First-principles data

- ordered PtSe1.5Te0.5 (P3m1), neutral Pt-on-Te antisite defect (site 2 of 2), 36-atom cell: r2SCAN+SOC (remark: doubtful: the average over energy may be far from the value at the Fermi level itself, and can even change the other way) density of states within about 0.4 eV of the Fermi level 0.249 states/eV per atom
- Ga5 Ru1 Sc1 (P4/mmm): v2-sregTM density of states within about 0.4 eV of the Fermi level 0.372 states/eV per atom
- Cu6 In6 La1 (C2/m), Au replacing Cu (site 1 of 2), 1 in 12: BLYP density of states within about 0.4 eV of the Fermi level 0.293 states/eV per atom
- Ga3 Pt4 Sn1 Sr2 (P-4m2), Pb replacing Sn, 1 in 4: DFT-LDA density of states within about 0.4 eV of the Fermi level 0.482 states/eV per atom
- L12 TiPt3 (Pm-3m), Sc substituting for Pt, 1 in 24: HSE density of states within about 0.4 eV of the Fermi level 0.435 states/eV per atom
- In1 Ni1 Sn1 (F-43m), neutral In-on-Ni antisite defect, 24-atom cell: DFT-LDA density of states within about 0.4 eV of the Fermi level 0.342 states/eV per atom
- Mo1 Nb1 S6 W1 (P3m1), Ta replacing Nb, 1 in 4: rVV10 (remark: doubtful: the cells may differ in a second way, such as a distortion that only some of them made, so their differences needn't come from the stated change) density of states within about 0.4 eV of the Fermi level 0.262 states/eV per atom
- ordered BaCu2Sn0.5Ge1.5 (C222): HSE density of states within about 0.4 eV of the Fermi level 0.422 states/eV per atom
- Pd1 Te1 (R-3m), neutral H interstitial, 28-atom cell: mBEEF density of states within about 0.4 eV of the Fermi level 0.477 states/eV per atom
- Al2 Cu1 Pt1 Ti2 (P-6m2): DFT-LDA density of states within about 0.4 eV of the Fermi level 0.834 states/eV per atom
- Hf3ZrIr4Sn4 (Pm): GGA-PBEsol density of states within about 0.4 eV of the Fermi level 0.479 states/eV per atom, energy of mixing from HfIrSn and ZrIrSn in the Pnma structure 0.046 meV/atom
- YbPdPb (P-62m): HSE density of states within about 0.4 eV of the Fermi level 0.405 states/eV per atom
- Co1 Mo2 Rh5 (Amm2), neutral Mo vacancy (site 2 of 2), 32-atom cell: HSE density of states within about 0.4 eV of the Fermi level 0.465 states/eV per atom, spin polarisation near the Fermi level -0.41 %, net spin moment of the cell 9.829 μB, largest spin moment on one atom 2.363 μB
- MgTaRh2 (P4/mmm), W substituting for Ta, 1 in 8: HSE density of states within about 0.4 eV of the Fermi level 0.381 states/eV per atom
- V12Al3Ge (Pmmm), neutral V-on-Al antisite (site 2 of 2), 32-atom cell: HSE density of states within about 0.4 eV of the Fermi level 0.889 states/eV per atom
- Pd1 Pt1 Si1 (Pnma), Ni replacing Pd, 1 in 8: GGA-PBEsol density of states within about 0.4 eV of the Fermi level 0.199 states/eV per atom
- In1 Zr5 (P-62m), Mo replacing Zr (next to 2 In and 10 Zr), 1 in 30: rev-vdW-DF2 density of states within about 0.4 eV of the Fermi level 1.065 states/eV per atom
- Al1 Ga1 Sc1 (P-6m2), W replacing Sc, 1 in 12: r2SCAN+SOC density of states within about 0.4 eV of the Fermi level 0.346 states/eV per atom
- Hf3NbAl2 (P-3m1), W substituting for Hf (11-fold site), 1 in 18: GGA-PBEsol density of states within about 0.4 eV of the Fermi level 0.744 states/eV per atom
- In4 Mg1 Mn1 S8 (R3m), Ga replacing In (4-fold site), 1 in 8: HSE (remark: not the ground state) density of states within about 0.4 eV of the Fermi level 0.007 states/eV per atom, net spin moment of the cell 10 μB, largest spin moment on one atom 4.556 μB
- Ag1 In1 Sn1 (P2/m): HSE density of states within about 0.4 eV of the Fermi level 0.315 states/eV per atom
- As1 Mn1 O1 Zn1 (P4/nmm), neutral As vacancy, 32-atom cell: r²SCAN density of states within about 0.4 eV of the Fermi level 0.212 states/eV per atom, spin polarisation near the Fermi level 31.86 %, largest spin moment on one atom 4.193 μB
- Cu5 Hf2 Zr1 (I4/mmm): BLYP density of states within about 0.4 eV of the Fermi level 0.602 states/eV per atom
- Cu1 Ga1 Mg4 (C2/c), neutral Cu-on-Ga antisite defect, 24-atom cell: DFT-LDA density of states within about 0.4 eV of the Fermi level 0.374 states/eV per atom
- AlGa5P2As4 (C2/m): r²SCAN density of states within about 0.4 eV of the Fermi level 0.444 states/eV per atom, shear modulus (Hill average) 29.59 GPa, Young's modulus (Hill average) 79.60 GPa, Poisson's ratio (Hill average) 0.345, longitudinal speed of sound in a polycrystal 4.716 km/s, transverse speed of sound in a polycrystal 2.294 km/s
- Ca3 In1 O1 (Pm-3m), Hf replacing Ca, 1 in 21: GGA-PBEsol density of states within about 0.4 eV of the Fermi level 0.496 states/eV per atom
- Sc2IrPt (Cmmm), neutral Ir vacancy, 32-atom cell: GGA-PBEsol density of states within about 0.4 eV of the Fermi level 0.525 states/eV per atom
- Ba4 La1 O12 Sn3 (Im-3m): AM05 density of states within about 0.4 eV of the Fermi level 0.569 states/eV per atom
- P4 Sn3 (R-3m), neutral P vacancy (site 2 of 2), 28-atom cell: r²SCAN density of states within about 0.4 eV of the Fermi level 0.270 states/eV per atom
- Ta2 W5 (C2/m): HISS+SOC density of states within about 0.4 eV of the Fermi level 0.324 states/eV per atom
- Ce1 Ni2 Si2 (I4/mmm), neutral Ce-on-Ni antisite defect, 25-atom cell: GGA-PBEsol density of states within about 0.4 eV of the Fermi level 1.441 states/eV per atom
- Sc4SbTe3 (I4/mmm): HSE density of states within about 0.4 eV of the Fermi level 0.490 states/eV per atom